Computed values

B2 RhAl was studied in r²SCAN, where its electron-phonon coupling constant λ equals 0.116 and its electrons' mean free path at 300 K equals 59.78 nm. B2 CaCd was studied in PBEsol, where its electron-phonon coupling constant λ equals 0.329 and its electrons' mean free path at 300 K equals 10.04 nm.